Calculated properties

Within ωB97X-D3(BJ), gaseous Pt(PF3)3⁻ (doublet, anion of: tris(trifluorophosphine)platinum) is found to have a centre-to-ligand Pt–P distance of 2.166 Å, a minimum P-Pt-P angle of 119 deg and a widest angle at platinum between two Pt–P bonds of 120 deg.